formula & symmetry & system & method & remark & formation energy E$_f$ [eV] \\
\hline
HfZr3P4 & Pm-3m & neutral Zr vacancy, 32-atom cell, from the pure elements & MACE-MPA-0 (machine-learned potential) & - & 2.35 \\
CdSn$_7$O$_8$ & Amm2 & neutral V$_{Sn}$ defect (site 3 of 5), supercell size: 32 atoms, reference: pure elements & r2SCAN+rVV10 & doubtful: it includes the strain energy of another functional's geometry & 2.25 \\
KNa$_2$NiO$_2$ & I4/mmm & neutral V$_{Na}$ defect, supercell size: 30 atoms, reference: pure elements & r2SCAN & doubtful: the cells may be in different spin or electronic states, so their differences needn't come from the stated change & 0.53 \\
Pb$_2$Sn$_2$S$_3$Te & P-1 & neutral V$_{S}$ defect (next to 2 Pb and 4 Sn), supercell size: 32 atoms, reference: pure elements & PBEsol & - & 2.06 \\